Calculated properties

r²SCAN predicts that LaPt$_3$P (#129) has a density of 13.58 g/cm^3, a decomposition energy (negative if stable) of -9 meV/atom, a cohesion energy of 6.02 eV/atom and a D(E$_F$) of 0.37 per eV per atom.
r2SCAN+rVV10 predicts that ordered Ba$_{0.625}$Ca$_{0.375}$Te (#166) has an atomic volume of 39 Å3/atom.
r²SCAN gives a (10$\bar{1}$2) slab of ScBC (#194) a WF of 3.6 eV.
r2SCAN+U gives ZnV2O4 (I41/a) a density of 5.16 g/cm^3 and a decomposition energy (negative if stable) of -46 meV/atom. When ZnV2O4 (Fd-3m) is measured, the density is 5100 kg/m³, or 5.1 g/cm³.